{"formula": "Q³ α-cristobalite SiO2(101) surface (4.9 SiOH nm⁻²)", "case": "band of the O-H stretch of weakly hydrogen-bonded OH bonded to Si (one mode per cell) at the reacting site before the step O-H* + Si(nPr)Cl3 → O-SiCl3* + C3H8, lateral cell size 1.6 nm²", "xc": "PBEsol", "remark": "not checked against measurements", "infrared intensity (per cell, field normal to the surface) [km/mol]": 15}
{"formula": "fluorine incorporated in place of oxygen in the amorphous InGaZnO4 network", "case": "½F2 and ½O2 reservoirs, electron chemical potential at the CBM, O site with Ga/Zn/In bonds of 1.89/1.95/2.12 Å in the defect-free cell", "xc": "HSE06", "remark": "a learned potential made the glass; not checked against measurements; one site in one model", "formation energy (charge +1) [eV]": -0.87, "formation energy (charge -1) [eV]": 1.80}
{"formula": "CH3CN_ads on molybdenum (110)", "xc": "detailed balance with unit sticking on r²SCAN+rVV10//rev-vdW-DF2", "remark": "the same calculation in rev-vdW-DF2 missed its lab check on binding energies", "log10 of the desorption rate constant in s⁻¹ (200 °C)": -19.5, "log10 of the desorption rate constant in s⁻¹ (300 °C)": -13.1, "log10 of the desorption rate constant in s⁻¹ (400 °C)": -8.6}
{"formula": "amorphous indium gallium zinc oxide with an atomic ratio of In:Ga:Zn = 1:3:6", "case": "Zn atom (bonded to 4 O; 2.86 Å from the defect) at interstitial H (charge -1; as H on metal; nearest metals Zn at 1.7 Å, In at 1.9 Å, Zn at 2.8 Å, Zn at 2.9 Å and Zn at 3.2 Å)", "xc": "LAK on r²SCAN geometries", "remark": "such values missed their lab check; a learned potential made the glass; usually not the lowest form at this charge", "quadrupole coupling C_Q of ⁶⁷Zn [MHz]": 25.9}
{"formula": "InP(110) slab, initially bare, with Cl surface coverage of 2.7 atoms per square nanometre", "case": "reaction Cl(g) → Cl(surface), lateral cell area of 1.47 nm²", "xc": "r²SCAN+rVV10", "remark": "this method missed its lab check on metals; a rebuilt layer, which a real surface needn't reach", "mean reaction energy (from zero up to this coverage) [eV]": -3.19}
{"formula": "gaseous SnMe3(SiMe3)", "case": "name: trimethyl(trimethylsilyl)tin", "xc": "B2GP-PLYP-D3(BJ)//ωB97X-D3(BJ)", "remark": "not checked against measurements", "vertical ionization energy [eV]": 8.35, "adiabatic ionization energy [eV]": 7.54}
{"formula": "clean Si(001)-2×1, strained by −3.0% in its plane", "case": "reaction SiH2Cl2(g) → SiHCl2* + H* (dissociative adsorption) at the two atoms of one dimer (bare Si and bare Si), 2.22 nm² cell", "xc": "r²SCAN+rVV10", "remark": "not checked against measurements", "adsorption energy before reaction (negative if bound) [eV]": -0.46, "reaction energy (from the separated reactants to the product) [eV]": -2.33}
{"formula": "amorphous indium gallium zinc oxide with an atomic ratio of In:Ga:Zn = 10:1:1", "case": "12 non-hydroxyl O atoms (those within 4 Å of the defect) at interstitial H (charge +1; as a hydroxyl; nearest metals In at 2.5 Å, In at 2.7 Å, Ga at 2.7 Å, In at 2.8 Å and In at 2.9 Å)", "xc": "r2SCAN", "remark": "not checked against measurements; a learned potential made the glass; includes a lasting rearrangement of the glass; without the cell's charged background, about 0.2 eV higher per unit of positive charge", "mean initial-state O 1s binding-energy shift (relative to the same atoms without the defect) [eV]": 0.18}
{"formula": "scandium trialuminide (Al3Sc)", "sg": "Pm-3m, cubic", "case": "freestanding 0.71-nm-thick (111)-oriented thin film, 3 atomic layers thick, top surface covered by an ordered fluorine overlayer at 3.5 atoms nm⁻²", "xc": "PBEsol on rescaled r²SCAN geometries", "density of states at the Fermi level (per atom of the conductor) [states/(eV atom)]": 0.426}
{"formula": "aqueous conversion of [SbF(OH)2(H2O)] (seesaw, singlet) to [SbF(OH)2(H2O)2] (square pyramidal, singlet)", "case": "liquid water as the balancing species", "xc": "LC-ωPBE-D3(BJ)/SMD//B3LYP-D4 with no outer waters", "remark": "not checked against measurements", "standard Gibbs energy change at 25 °C [kJ/mol]": 12.6}
{"formula": "reaction of adsorbed CpTiCl3 with adsorbed AlH2 to give adsorbed CpTiCl2 and AlH2Cl on Al3Ti(110) with Al termination", "xc": "harmonic transition-state theory on optB88-vdW//rev-vdW-DF2", "remark": "the same calculation in rev-vdW-DF2 missed its lab check on barriers; only an estimate, as no saddle converged", "log10 of the forward rate constant in s⁻¹ (200 °C, per site at unit coverages)": 6.8, "log10 of the forward rate constant in s⁻¹ (300 °C, per site at unit coverages)": 7.6, "log10 of the forward rate constant in s⁻¹ (400 °C, per site at unit coverages)": 8.1, "log10 of the backward rate constant in s⁻¹ (300 °C, per site at unit coverages)": -0.3}
{"formula": "cubic boron monoarsenide", "case": "nitrogen interstitial defect (N_i), μi = μi(pure element) for every species", "xc": "r²SCAN with HSE06 band edges", "remark": "a lower state may be missing; not checked against measurements", "formation energy with Fermi level in mid gap [eV]": 3.60, "most stable charge with Fermi level in mid gap [e]": 0.00}
{"formula": "O2 on unpassivated, bare Ti(0001)", "case": "coverage 0.84 per nm², reacted: split into 2 × O (on Ti), 1 O-O bond opened", "xc": "rev-vdW-DF2", "remark": "the same calculation in r2SCAN+rVV10 missed its lab check; the program warned about an electronic state", "reactive adsorption energy from the gas (negative if exothermic) [eV]": -12.03}
{"formula": "gas-phase reaction GaMe2(OtBu) → GaMe(OtBu) + Me", "xc": "a collision-limit estimate on r²SCAN-D4//PBE0-D3(BJ)", "remark": "not checked against measurements", "log10 of an upper bound on the high-pressure rate constant in s⁻¹ (200 °C)": -12.7, "log10 of an upper bound on the high-pressure rate constant in s⁻¹ (300 °C)": -7.3, "log10 of an upper bound on the high-pressure rate constant in s⁻¹ (400 °C)": -3.5}
{"formula": "near-interfacial oxygen vacancy in the SiO2/Si(001) system", "case": "within a-SiO2, 0.6 Å beyond interface 2, first shell of 2 Si", "xc": "HSE06", "remark": "one site in one model; one charge is only metastable; this method missed its lab check; includes rebonding", "mass-weighted displacement ΔQ between the charge states (+2/0) [amu^½ Å]": 14.6}
{"formula": "CH4* → CH3* + H* on Rh(111)", "xc": "RPBE//rev-vdW-DF2", "remark": "not checked against measurements", "reaction energy (each species adsorbed separately) [eV]": 0.47}